Simulation summary

Compound; Method; Remark; Dissociation energy at 0 K [eV]
the gas-phase dissociation SbMe2(OiPr) → SbMe(OiPr) + CH3; B2GP-PLYP-D3(BJ)//ωB97X-D3(BJ); not checked against measurements; 2.44